Compound	Symmetry	Functional	Remark	Highest Γ-point phonon frequency [1/cm]
Pb2SrBaO6	Imm2	HISS	without LO-TO splitting	706